Simulation summary

## fcc Cu Σ13 (431)[-111] symmetric tilt grain boundary containing Ni, Cu substitutional site, 1.2 Å off the boundary plane, 1 solute/0.98 nm²
r2SCAN meta-GGA results
remark: this method missed its lab check
segregation energy from substitutional solution in bulk copper (negative when the solute is bound): 0.05 eV